Computed values

At the DFT-r2SCAN level, the (010) surface of BiTeS [C2/m, monoclinic] (film thickness 4.3 Å) (remark: doubtful: it includes the strain energy of another functional's geometry) shows a γ_surf of 0.23 J m-2.
According to PBEsol+D3(BJ), the (11-20) surface of Sr2NH [R-3m, rhombohedral] (film thickness 13.2 Å) (remark: doubtful: it includes the strain energy of another functional's geometry) has a γ_surf of 1.20 J m-2.
According to DFT-HSE06, the (100) surface of LaCoN3 [P-1, triclinic] (film thickness 4.0 Å) has a γ_surf of 0.53 J m-2.
According to EAM (force field), the (010) surface of FePt3Cu2 [Cmmm] (5.8 Å film) has a γ_surf of 2.61 J m-2.